{"formula": "V-Fe-Au compound VFeAu4", "sg": "Cmmm, #65", "xc": "LDA", "remark": "doubtful: it includes the strain energy of another functional's geometry", "formation energy [eV/atom]": 0.07}
{"formula": "silver tin antimonide (AgSn2Sb)", "sg": "P4/mmm, #123", "xc": "LDA", "formation energy [eV/atom]": 0.12}
{"formula": "ordered Ta0.5Nb0.5HfSe3Te", "sg": "P3m1, #156", "xc": "rVV10", "formation energy [eV/atom]": -0.88}
{"formula": "ZrSi5Ge6", "sg": "P3m1, #156", "xc": "PBEsol", "formation energy [eV/atom]": 0.13}
{"formula": "B3Al5Sb7As", "sg": "R3m, #160", "xc": "PET-MAD-S 1.6+D3(BJ) (machine-learned potential)", "formation energy [eV/atom]": 0.10}
{"formula": "Ti4C3Sn", "sg": "R-3m, #166", "xc": "r2SCAN", "formation energy [eV/atom]": -0.94}
{"formula": "Y-Li-Sn compound YLi2Sn2", "sg": "P4/nmm, #129", "xc": "PET-OMat-S (machine-learned potential)", "formation energy [eV/atom]": -0.49}
{"formula": "ordered AlGaS0.5Se2.5", "sg": "Cm, #8", "xc": "rev-vdW-DF2", "formation energy [eV/atom]": -0.69}